Simulation summary

ilmenite NaNbO3(10-11), 17.9 Å thick layer by HSE06+D3(BJ) → calculated band-gap energy 5.35 eV; vs measured: bulk NaNbO3 (Pbcm): band gap 3.28 eV (approximate)
Al4AsPBi2 (Pm) by PBE → calculated band-gap energy 0.00 eV
tetragonal Li4AgCl5 (I4/mmm) by HSE06 → calculated band-gap energy 3.32 eV
monoclinic YSc2InN4(0 1 0) (C2/m), 6.6 Å thick layer by PBEsol → calculated band-gap energy 1.06 eV
GeSiO4 (P21212), (010) surface, 9.4 Å film by PBEsol → calculated band-gap energy 3.11 eV
monoclinic ordered Sn0.5Ge0.5O2(0 0 1) (P2_1/c), 7.5 Å thick layer by HSE06@PBE → calculated band-gap energy 2.14 eV
trigonal ordered Hf0.25Zr0.75S2 (P-3m1), isolated sheet, 2-layer slab by optB88-vdW → calculated band-gap energy 0.98 eV
rhombohedral KAgCu6O4 (R-3m) by HSEsol → calculated band-gap energy 2.35 eV